DFT results

We ran r²SCAN+rVV10 on CsCu2I3 in Cmcm and found that its field gradient Vzz (Cs) is 2.46 ×10²¹ V/m², its field gradient's asymmetry (Cs) is 0.35, its quadrupole coupling size (Cs) is 0.204 MHz, its highest NQR line (Cs) is 0.043 MHz, its field gradient Vzz (Cu) is -1.52 ×10²¹ V/m² and its field gradient's asymmetry (Cu) is 0.72.

We ran DFT-r2SCAN on TaCoCuAl in F-43m and found that its sizes of spin moments (with spin-orbit coupling, Co) is 0.82 μB.

When La3Co4Si4 in I-43m is calculated with DFT-r2SCAN, the mean Bader charge (La) is 1.37 e, the mean Bader charge (Co) is -0.47 e and the mean Bader charge (Si) is -0.56 e.

When Pd5In2Ga in Pbam is calculated with DFT-r2SCAN, the colour CIELAB (L*) is 80, the colour CIELAB (a*) is 2, the colour CIELAB (b*) is 6 and the colour CIELAB (C*) is 6.

When CaMn4O8 in C2/m is calculated with r²SCAN+U, the net moment is 1.08 μB per atom.

We ran r²SCAN+rVV10 shifted to the HSE06 gap on C7H10N2O6 in C2/c and found that its refractive index at long wavelengths is 1.65, its electronic permittivity is 2.71, its refractive index at 589 nm is 1.66, its birefringence at long wavelengths is 0.132, its birefringence at 589 nm is 0.141 and its Abbe number is 54.

When Ta4WMn in P4/mmm is calculated with DFT-r2SCAN, the states at the Fermi level is 0.66 per eV per atom.

When Li2FeIn(P2O7)2 in P1 is calculated with DFT-HSE06, the theoretical least direct gap is 4.25 eV.

We ran DFT-r2SCAN on Y3Au7Ga4 in C2/m and found that its interband ε2 (3 eV) is 11 and its interband ε2 (5 eV) is 7.6.

When VWRh2 in P4/mmm is calculated with DFT-r2SCAN, the shear modulus is 128 GPa, the Young's modulus is 333 GPa, the Poisson ratio is 0.31, the density is 13.1 g/cm³, the hydrostatic bulk modulus is 285 GPa and the universal anisotropy index is 1.4.

We ran DFT-r2SCAN on Sc12C5N in C2/m and found that its mean Bader charge (Sc) is 1.22 e, its mean Bader charge (C) is -2.36 e and its mean Bader charge (N) is -2.01 e.

When Sc2PdGa2 in P4/mbm is calculated with DFT-r2SCAN, the plasma frequency is 3.39 eV, the rms Fermi velocity is 3.65 ×10⁵ m/s, the resistivity times mean free path is 16.4 ×10⁻¹⁶ Ω m², the lowest plasma frequency is 2.55 eV, the highest plasma frequency is 4.63 eV and the resistivity times mean free path along best axis is 8.90 ×10⁻¹⁶ Ω m².